Calculated properties

## amorphous ternary oxide containing indium and gallium in a mole ratio of 1 to 5, Ga atom (neighbours O at 1.86, 1.91, 1.93 and 1.98 Å; H at 1.80 Å; nearest metal Ga at 2.74 Å; 1.8 Å from the defect) at an O vacancy holding two H (charge +2; as one H on metal and a hydroxyl; the missing O was bonded to 1 In and 2 Ga; nearest metals Ga at 1.8 Å, Ga at 1.9 Å, In at 2.3 Å, Ga at 3.1 Å and Ga at 3.3 Å)
HSE06 on r²SCAN geometries results
remark: such values missed their lab check; a learned potential made the glass
⁷¹Ga quadrupolar coupling constant C_Q: 22.8 MHz
η (EFG): 0.15